First-principles data

With r²SCAN, we obtain for rhombohedral BaCoZnAl (R3m, rhombohedral) (+1.5% biaxial strain in the (11-20) plane) a density of states within about 0.2 eV of the Fermi level of 0.744 states/eV per atom, a mean Fermi velocity of 3.329 10⁵ m/s, an energy relative to the unstrained cell of 3.465 meV/atom and a mean in-plane stress, positive in tension of 1.398 GPa. With HSE06, we obtain for tetragonal La₂Ga₂In₂O (I4/mmm, tetragonal) (remark: doubtful: the average over energy may be far from the value at the Fermi level itself, and can even change the other way) a density of states within about 0.2 eV of the Fermi level of 0.467 states/eV per atom. Calculations on orthorhombic Os₂Fe₄GaSn (Amm2, orthorhombic) with GGA-PBEsol yield a density of states within about 0.2 eV of the Fermi level of 0.951 states/eV per atom, a spin polarisation near the Fermi level of -13.70 % and a largest spin moment on one atom of 2.209 μB. Calculations on rhombohedral Co₂In₃Ni₂ (R3m, rhombohedral) with GGA-PBEsol yield a density of states within about 0.2 eV of the Fermi level of 1.177 states/eV per atom, a spin polarisation near the Fermi level of -60.27 % and a largest spin moment on one atom of 1.660 μB. With GGA-PBEsol, we obtain for tetragonal TiNbAs (P4/nmm, tetragonal) a density of states within about 0.2 eV of the Fermi level of 0.704 states/eV per atom, a shear modulus (Hill average) of 78.63 GPa, a Young's modulus (Hill average) of 203.2 GPa, an elastic constant C11 of 263.4 GPa, an elastic constant C12 of 90.69 GPa and an elastic constant C13 of 118.8 GPa. With rev-vdW-DF2, we obtain for Sn2TiSe5Te (P3m1) a density of states within about 0.2 eV of the Fermi level of 0.335 states/eV per atom. Calculations on trigonal GaB₃N₃As (P3m1, trigonal) with MS2 yield a density of states within about 0.2 eV of the Fermi level of 0.049 states/eV per atom. Calculations on Mo2WPd3AlGe2 (Pm) with HSE06 yield a density of states within about 0.2 eV of the Fermi level of 0.476 states/eV per atom. With r²SCAN, we obtain for tetragonal Ti₄CoCu (P4/mmm, tetragonal) (-1% biaxial strain in the (110) plane) a density of states within about 0.2 eV of the Fermi level of 0.587 states/eV per atom, a spin polarisation near the Fermi level of 1.71 %, a largest spin moment on one atom of 1.145 μB, an energy relative to the unstrained cell of 2.193 meV/atom and a mean in-plane stress, positive in tension of -2.194 GPa. Calculations on hexagonal LaCu₃Al₂ (P6/mmm, hexagonal) with HSE06 (remark: doubtful) yield a density of states within about 0.2 eV of the Fermi level of 0.458 states/eV per atom. With GGA-PBEsol, we obtain for monoclinic WMo₆ (C2/m, monoclinic) (+1.6% biaxial strain in the (001) plane) a density of states within about 0.2 eV of the Fermi level of 0.633 states/eV per atom, an energy relative to the unstrained cell of 10.19 meV/atom and a mean in-plane stress, positive in tension of 6.850 GPa. With r²SCAN, we obtain for YGa2 (Cmcm) a density of states within about 0.2 eV of the Fermi level of 0.493 states/eV per atom. With HSE06, we obtain for tetragonal Y₂Pt₅P₂ (P4/mmm, tetragonal) (on the lattice of Y2Rh5P2) a density of states within about 0.2 eV of the Fermi level of 0.210 states/eV per atom. With AM05, we obtain for monoclinic ZrPt₃Ge₂Si₂ (Pm, monoclinic) a density of states within about 0.2 eV of the Fermi level of 0.404 states/eV per atom. With LDA, we obtain for trigonal TiVNbN₃ (P3m1, trigonal) a density of states within about 0.2 eV of the Fermi level of 0.539 states/eV per atom. With rSCAN, we obtain for cubic Sc₃Sn (Pm-3m, cubic) a density of states within about 0.2 eV of the Fermi level of 2.023 states/eV per atom and a mean Fermi velocity of 2.030 10⁵ m/s.